Computed values

* Ti3W3C5 [Cm]: WC (remark: doubtful: it includes the strain energy of another functional's geometry) E_f -0.61 eV per atom
* Rb₂CrF₆ [Fm3̄m, no. 225]: revTPSS spin polarisation near the Fermi level 100 %, maximum spin magnetic moment on a single atom 1.923 μB
* LiNb2O5 [Cmmm], +1.5% uniaxial strain along [010]: GGA-PBEsol volume per atom 12.2 Å^3/atom
* Pd₃NiGe₂Si₂ [Pm, no. 6]: rSCAN (remark: doubtful: it includes the strain energy of another functional's geometry) E_f -0.40 eV per atom
* Ga₃PAs₂ [Cm, no. 8], uniaxially strained by +2% along [010]: GGA-PBE volume per atom 23.0 Å^3/atom
* InMnO₃ [P6₃/mmc, no. 194], -0.8% isotropic strain within the (0001) plane: GGA-PBEsol (remark: not the ground state) volume per atom 11.4 Å^3/atom
* YCl₃, 2D slab: GGA-PBE hole effective mass m_h* harmonically averaged over directions 1.584 m₀
* FeRhPdSn [F4̄3m, no. 216], external pressure of 15 GPa: GGA-PBEsol theoretical bandgap 0.00 eV
* ordered AuAl₀.₅Ga₀.₅S₀.₅Se₁.₅ [P3m1, no. 156], using the In₂AlGaSSe₃ cell parameters: PBE+D3(BJ) density of states within about 0.2 eV of the Fermi energy 0.643 states/eV per atom
* LaNi₃Pb₂ [P6/mmm, no. 191], external pressure of 1.5 GPa: GGA-PBE density of states within about 0.2 eV of the Fermi energy 1.114 states/eV per atom
* Ge₂ZrSnO₆ [R3m, no. 160]: MACE-MPA-0 (machine-learned potential) volume per atom 14.7 Å^3/atom
* ScGe₂TaO₆ [Fm3̄m, no. 225]: r²SCAN theoretical bandgap 2.00 eV
* CdHgSSe [P3m1]: GGA-PBEsol wavenumber of the lowest-lying optical phonon at the Brillouin zone centre (negative if imaginary) 27.84 cm-1
* NbSi₂C₃ [P3m1, no. 156]: r²SCAN E_f -0.08 eV per atom
* IrCu₃ [Fm3̄m, no. 225]: r²SCAN (remark: without LO-TO splitting) ω_max(Γ) 222 cm-1
* AlBP₂ [P3m1, no. 156], using the GaBP₂ cell parameters: GGA-PBEsol wavenumber of the lowest-lying optical phonon at the Brillouin zone centre (negative if imaginary) 112.0 cm-1
* ordered Sn₀.₅GeSi₁.₅N₄ [Pm, no. 6]: MACE-MPA-0 (machine-learned potential) arithmetic mean of the Voigt and Reuss shear moduli 74.93 GPa, isotropic Young's modulus in the Voigt–Reuss–Hill (VRH) scheme 193.6 GPa, Poisson's ratio (Voigt–Reuss–Hill average) 0.292, hardness (Vickers, empirical estimate) 11.31 GPa, aggregate compressional wave velocity V_P 7.538 km/s, transverse acoustic velocity v_T in polycrystalline form 4.088 km/s
* ordered WGe₀.₂Si₁.₈ [Fmm2, no. 42], -3% isotropic strain within the (001) plane: GGA-PBE longest Si bond length in the first coordination shell 2.703 Å, strain perpendicular to the (001) plane 1.319 %
* SrZn₂Ga₂ [P4/nmm, no. 129]: SevenNet-l3i5 (machine-learned potential) incompressibility 50 GPa
* ordered Sn₀.₅Ge₀.₅O₂ [Pnc2, no. 30]: SCAN CBM effective mass 0.20 m₀
* FeCo₃ [Cmmm, no. 65], uniaxially strained by +1.5% along [001]: BLYP magnetic moment 1.86 Bohr magnetons per atom
* ordered Si₂.₅Ge₀.₅C₂ [Cm, no. 8], +0.8% isotropic strain within the (001) plane: GGA-PBEsol volume per atom 12.1 Å^3/atom
* Ti4O5 [I4/m]: GGA-PBE density of states within about 0.2 eV of the Fermi energy 0.448 states/eV per atom
* chalcopyrite MgSiP2 [I-42d]: GGA-PBEsol CBM effective mass 0.35 m₀